| formula | symmetry | system | method | remark | result |
|---|---|---|---|---|---|
| La2ZnPdO6 | R-3, No. 148 | - | PET-OMat-S (machine-learned potential) | - | modulus of rigidity (Hill average) 50.47 GPa; Hill-averaged Young's modulus 135.7 GPa; single-crystal elastic constant C11 225.0 GPa; single-crystal elastic constant C12 132.8 GPa; single-crystal elastic constant C13 97.59 GPa; single-crystal elastic constant C33 205.9 GPa |
| AgBSe2 | Cc, No. 9 | - | r²SCAN | - | hole effective mass (harmonic mean over directions) 0.744 m₀ |
| ordered BaZr0.5Ti0.5N2 | P4mm, No. 99 | - | LDA | - | modulus of rigidity (Hill average) 46.09 GPa; Hill-averaged Young's modulus 122.4 GPa; single-crystal elastic constant C11 190.1 GPa; single-crystal elastic constant C12 131.4 GPa; single-crystal elastic constant C13 81.28 GPa |
| Zr2Ru3IrSi3 | Amm2, No. 38 | - | HSE12 | - | theoretical band gap E_g 0.00 eV |
| ordered Mg0.2Cd0.4Zn0.4S | Imm2, No. 44 | +1% biaxial strain in the (001) plane, other dimensions held | HSE | - | theoretical lowest direct band-gap energy E_dir 2.701 eV; E(ε) − E(0) 1.915 meV per atom; average of the two in-plane principal stresses (tension taken as positive) 1.327 GPa |
| Nb3CrMo4 | P4/mmm, No. 123 | on the lattice of Nb3TiMo4 | r²SCAN | without LO-TO splitting | ω_max(Γ) 298 cm⁻¹ |
| Sn3S2Se4 | Cm, No. 8 | +1.5% biaxial strain in the (001) plane | r2SCAN+D3(BJ) | - | unit-cell parameter a 14.13 Å; unit-cell edge length b 3.828 Å; unit-cell parameter c 8.872 Å; density ρ 5.289 g/cm³; average nearest-neighbor distance 2.639 Å; shortest S nearest-neighbour distance 2.574 Å |
| Cu2CdSnSe3S | Cm, No. 8 | - | HSE | - | average volume per atom 24.0 Å³ per atom |
| MnAgAu2S4 | I-42m | - | GGA-PBEsol | - | DOS within ~0.4 eV of E_F 0.481 states/eV per atom; spin polarisation near the Fermi level 45.70 %; ω_max(Γ) of the simulation cell 394.8 cm⁻¹; maximum local spin moment 2.021 μB |
| Li3PTeSe3 | Cm, No. 8 | - | HSE | without LO-TO splitting | ω_max(Γ) 439 cm⁻¹ |
| BaSr3Ni4Si4 | I4mm | +2.25% biaxial strain in the (100) plane, other dimensions held | PET-OMAD-S (machine-learned potential) | - | E(ε) − E(0) 12.86 meV per atom; average of the two in-plane principal stresses (tension taken as positive) 0.579 GPa |
| K2PdPt2Te4 | Fmmm, No. 69 | - | GGA-PBEsol | doubtful: the gap is so narrow that the bands may be inverted | hole effective mass (harmonic mean over directions) 0.275 m₀ |
| Ti2TaZrN4 | I4/mmm, No. 139 | - | LDA | - | DOS within ~0.2 eV of E_F 0.420 states/eV per atom |
| Mn3CoSn8 | P422, No. 89 | - | GGA-PBEsol | doubtful | v_t (polycrystal) 2.579 km/s; Debye temperature from elastic constants 321.8 K |
| 4H-SnSe2 | - | - | optB88-vdW | - | lowest zone-center optical phonon frequency (negative if imaginary) 22.56 cm⁻¹ |
| Cs2KCuF6 | Fm-3m, No. 225 | -1.6% biaxial strain in the (111) plane | MACE-MPA-0 (machine-learned potential) | - | average volume per atom 18.6 Å³ per atom |
| CaAgCu4 | F-43m, No. 216 | - | PET-MAD-S 1.6 (machine-learned potential) | - | lowest zone-center optical phonon frequency (negative if imaginary) 97.94 cm⁻¹ |
| InGaS2Se | Cmc21, No. 36 | -2.25% uniaxial strain along [010], other dimensions held | rVV10 | without LO-TO splitting | ω_max(Γ) 356 cm⁻¹ |
| In2PbCl2Br2 | C2/m | - | r2SCAN+rVV10 | - | v_t (polycrystal) 0.976 km/s; Debye temperature from elastic constants 102.5 K |
| Ag2ZnI4 | I-4, No. 82 | - | PBEsol+D3(BJ) | - | hole effective mass (harmonic mean over directions) 0.434 m₀ |
| ordered Hf0.25Zr0.75B | Cm, No. 8 | - | GGA-PBEsol | - | DOS within ~0.4 eV of E_F 0.634 states/eV per atom; modulus of rigidity (Hill average) 136.1 GPa; Hill-averaged Young's modulus 326.8 GPa; ω_max(Γ) of the simulation cell 639.8 cm⁻¹; ΔE_mix vs. Cmcm HfB and Cmcm ZrB 2.777 meV per atom; ν (Hill average) 0.201 |
| ordered In0.5Ga0.5P | Cmmm, No. 65 | at 3 GPa | r²SCAN | - | unit-cell parameter a 9.440 Å; unit-cell edge length b 9.928 Å; unit-cell parameter c 3.967 Å; density ρ 4.404 g/cm³; average nearest-neighbor distance 2.382 Å; shortest In nearest-neighbour distance 2.477 Å |
| ZnBi2ZrO6 | R3, No. 146 | - | GGA-PBEsol | - | static dielectric constant 38.9 |
| Pt2Si | I4/mmm | +2.4% biaxial strain in the (100) plane, other dimensions held | WC | - | DOS within ~0.2 eV of E_F 0.257 states/eV per atom; mean Fermi velocity ⟨v_F⟩ 10.48 10⁵ m/s |
| YZn3As3 | P63/mmc, No. 194 | - | r²SCAN | - | electron effective mass m* 0.48 m₀ |
| AlBNP | Pmm2, No. 25 | -1.2% uniaxial strain along [001] | optB86b-vdW | - | DOS within ~0.2 eV of E_F 0.159 states/eV per atom; mean Fermi velocity ⟨v_F⟩ 8.672 10⁵ m/s |
| ordered MgS0.5Te0.5 | R-3m, No. 166 | - | r²SCAN | without LO-TO splitting | ω_max(Γ) 329 cm⁻¹ |
| Pt2ZnGa2 | P-3m1, No. 164 | - | GGA-PBEsol | - | electrical resistivity at 300 K 10.7 μΩ·cm |
| Pt8NiPd | P4/m, No. 83 | -1.6% biaxial strain in the (001) plane | GGA-PBEsol | - | lowest zone-center optical phonon frequency (negative if imaginary) 95.43 cm⁻¹ |
| Mo6AlGe | Pm-3, No. 200 | - | HSE | - | DOS within ~0.2 eV of E_F 0.450 states/eV per atom |
| GaNbO4 | I-4, No. 82 | -1% uniaxial strain along [110] | r²SCAN | without LO-TO splitting | ω_max(Γ) 1032 cm⁻¹ |
| cubic Hf3N4 | - | +3% uniaxial strain along [110] | GGA-PBEsol | - | E(ε) − E(0) 9.122 meV per atom; uniaxial stress (tension positive) 8.439 GPa |